Calculated properties

the indium gold aluminum phosphide InAuAl2P4 (Pmm2) was studied in DFT (PBEsol), where its lowest optical phonon at the zone centre (negative if imaginary) equals 52.82 cm⁻¹. LiPSe2 (Cc) was studied in PET-OMAD-S+D3(BJ) (machine-learned potential), where its volume equals 18 Å³/atom. the strontium bismuth hydride Sr2BiH (P4/mmm) was studied in DFT (PBE), where its lowest optical phonon at the zone centre (negative if imaginary) equals 40.35 cm⁻¹. the vanadium tungsten carbide VWC (Pmn21) (uniaxial ε_[100] = +1.6%, ε_⊥ = 0) was studied in revPBE, where its density of states within about 0.2 eV of the Fermi level equals 0.542 states/eV per atom. Within DFT (PBEsol), intermetallic Hf3NbFe8 (P3m1) is found to have a magnetic moment of 1.1 μB/atom. the beryllium lanthanum antimonide Be3La2Sb4 (P-6m2) was studied in PET-MAD-S 1.6 (machine-learned potential), where its lowest optical phonon at the zone centre (negative if imaginary) equals 26.05 cm⁻¹. In experiments on RuO2 (P42/mnm), the bulk modulus is 270 GPa (rutile, K' assumed 4). Within PET-OMat-S (machine-learned potential), rutile-type ruthenia is found to have a bulk modulus of 258 GPa. Li4CaSe2I2 (P4/mmm) was studied in MACE-MPA-0 (machine-learned potential), where its elastic constant C44 equals 10.52 GPa, its Poisson's ratio (Hill average) equals 0.291, its longitudinal speed of sound in a polycrystal equals 3.230 km/s, its transverse speed of sound in a polycrystal equals 1.753 km/s and its elastic Debye temperature equals 192.9 K.